Task: estimate the DFT-PBEsol result for Nb3Fe in No. 225 (in the Nb3Ru lattice).
Answer: magnetization M 0.00 μB per atom

Q: What does LAK give for ordered BaMg0.5Cd1.5Ge2 in No. 21 (biaxial ε∥ = +1%, (001) plane) (remark: doubtful)?
A: The density of states within about 0.2 eV of the Fermi energy is 0.277 states/eV per atom.

Q: What does DFT (LDA) give for ordered GaP0.5As0.5 in No. 11?
A: The ΔHf is -0.21 eV/atom.

Task: estimate the MN15-L result for Cd6S5Se in No. 157.
Answer: calculated band-gap energy 1.67 eV

Q: What does DFT-PBEsol give for SrCaAuBi in No. 216?
A: The V/N is 28.3 Å³/atom.

Q: What does BEEF-vdW give for Pd2Co3 in I4/mmm?
A: The density of states within about 0.4 eV of the Fermi energy is 1.093 states/eV per atom, the DOS spin polarization near EF is -67.50 % and the highest spin moment of any atom is 1.833 μB.

Task: estimate the TASK result for MgAl2GeO6 in No. 146.
Answer: calculated Eg^dir 6.457 eV

Q: What does MS2 give for NaAuI2 in No. 194?
A: The calculated Eg^dir is 2.953 eV.

Q: What does DFT-r2SCAN give for β-magnesium silver antimonide (biaxial ε∥ = +0.75%, (100) plane)?
A: The lowest Γ-point phonon frequency excluding acoustic modes (imaginary reported as negative) is 36.65 cm^-1.

Q: What does PET-MAD-S 1.6 (machine-learned potential) give for Sn5Pb3Si2 in Cm?
A: The bulk modulus B is 43 GPa.

Q: What does DFT-r2SCAN give for Li2LaBiS4 in No. 10?
A: The orientationally averaged effective hole mass (harmonic average) is 0.424 m₀ and the maximum zone-centre phonon frequency ω_max of the modelled cell is 274.5 cm^-1.

Q: What does revTPSS give for BaCaF2Br2 in P4mm?
A: The orientationally averaged effective hole mass (harmonic average) is 1.227 m₀.